First-principles data

compound & symmetry & system & theory & remark & result \\
\hline
a 6-layer stack of WSe2 in AbA CaC BcB CaC AbA BcB stacking & - & sites lettered from the bottom, anions in capitals & r2SCAN+rVV10 & not checked against measurements & layer 6 character of the valence-band maximum (bottom layer = 1) 14 %; E$_{CBM}$ at wave vector 0.56 × ΓK w.r.t. the vacuum above the top surface -3.930 eV; layer-resolved CBM weight (layer 1, numbered bottom to top) 5 %; layer-resolved CBM weight (layer 2, numbered bottom to top) 21 %; layer-resolved CBM weight (layer 3, numbered bottom to top) 39 %; layer-resolved CBM weight (layer 4, numbered bottom to top) 25 % \\
C & #227 & N interstitial, net spin 1 μB at charge 0 and 0 μB at charge -1 & HISS & such values missed their lab check & PL FWHM (0 K, electron capture, initial charge 0) 0.18 eV; spectral width of the emission at T = 0 K (h⁺ capture, initial q = -1) 0.18 eV \\
bare RuAl(110) & - & ordered monolayer of the phosphonic acid C12H27O3P (R-PO(OH)2 → RPO3H* + ½ H2, R = dodecyl) & BEEF-vdW on rev-vdW-DF2 geometries & this kind of calculation missed its lab check; r2SCAN+rVV10's magnetism here may be an artefact & energetically most favourable coverage on a per-molecule basis, of 3.19 and 3.99 3.99 molecules/nm² \\
interstitial chlorine just below the Co/Si-terminated (110) surface of CoSi$_{2}$ & - & 1.2 Cl atoms/nm², most stable site 2.15 to 4.3 Å deep & rev-vdW-DF2 & metastable, as a structure with a displaced host atom lies over 1 eV lower & largest atomic displacement in the host lattice 1.08 Å; energy cost of distorting the host lattice 3.67 eV \\
the gas-phase abstraction Ir(EtCp)(CO)2 + Cl → Ir(cyclo[C(CH2CH2)CHCHCHCH])(CO)2 + HCl & - & - & transition-state theory with Eckart tunneling on ωB97M-V//ωB97X-D3(BJ) & not checked against measurements; the pair may be trapped as a complex & log10(k$_{∞}$/k$_{coll}$) at 100 °C -1.3; log10(k$_{∞}$/k$_{coll}$) at 200 °C -1.6; log10(k$_{∞}$/k$_{coll}$) at 300 °C -1.8; log10(k$_{∞}$/k$_{coll}$) at 400 °C -1.9 \\
zinc-blende SiC & - & Ag substituting for Si, 3C polytype, charge -2, spin 1/2, about C3v symmetry & HSE06 hybrid DFT & - & net unpaired spin on all silver atoms combined 0.19 electrons; net unpaired spin on all carbon atoms combined 0.74 electrons; net unpaired spin on all silicon atoms combined 0.07 electrons \\
intermediate of the gas-phase ligand exchange Ru(MeCp)2 + AlCl3 → Ru(MeCp)Cl + Al(MeCp)Cl2 & - & singlet, with both the old and the new bonds & r2SCAN-D4//ωB97X-D3(BJ) & not checked against measurements & H$_{rel}$ (298 K, separated reactants as zero) 57.0 kJ/mol \\
the aqueous oxidation of the Ge-Si bond of GeH2-Si on an edge of a ten-atom cage cut from silicon and capped with H, as on a (100) face, with Si elsewhere (a cluster model of SiGe) by H2O2 & - & 3 further explicit waters, etchant at 1 mol/L, multistep oxidation & ωB97M-V/SMD//B3LYP-D4 & this method missed its lab check; in ωB97M-V/SMD it lies below a neighboring minimum, so is no barrier from that side & relative Gibbs free energy of TS1 (Si-O bond forming and 2 H transfers, 25 °C, separated reactants set to zero) 97.1 kJ/mol \\
a-HfO$_{2}$ on a-In$_{2}$O$_{3}$ & - & Hf atom (bonded to 6 O at 1.96 to 2.33 Å; 2.3 Å from the defect's centre; 0.6 Å into the amorphous HfO2 from the interface) at an O vacancy (charge 0; 1.3 Å into the amorphous In2O3 from the interface) in a stack & r2SCAN ΔSCF on HSE06 geometries & atoms' shifts narrowly missed their lab check; one small model of the interface; the frozen core made Hf's shifts 21% too large in test molecules & Hf 4f CLS vs. the same atom with the defect absent -0.11 eV \\
elementary step H$_{2}$* → 2 H* on the Al/Ir-terminated (110) surface of IrAl bearing 4.9 preadsorbed I per nm² & - & 1.02 nm² cell & rev-vdW-DF2 & - & breaking H–H bond length in the transition state 1.16 Å; abs(ν$_{imag}$) at the TS, rigid slab 1038 1/cm; net atomic Bader charges summed over the adsorbate in the transition state -0.50 e; ZPE difference between transition state and initial state -0.01 eV \\
non-crystalline In–Ga–Zn oxide with [In]:[Ga]:[Zn] = 1:3:6 & - & O vacancy with one H 2.8 Å away (charge 0; as H on metal; the missing O was bonded to 2 In, 1 Ga and 1 Zn; the metals nearest to the vacant site are In at 1.2 Å, Zn at 1.9 Å, Ga at 2.5 Å, In at 3.2 Å and Zn at 3.4 Å) & HSE06 hybrid DFT & not checked against measurements; a learned potential made the glass; it may ionize in a larger cell & energy with respect to the mean of the two adjacent charge states (positive means this state is never stable) 1.35 eV \\
a single Co adatom on bare ZrN(100) & - & - & RPBE & the same calculation in r2SCAN+rVV10 missed its lab check on barriers; the program warned about an electronic state & hopping diffusion barrier E$_{hop}$ along the lowest-barrier direction 0.655 eV \\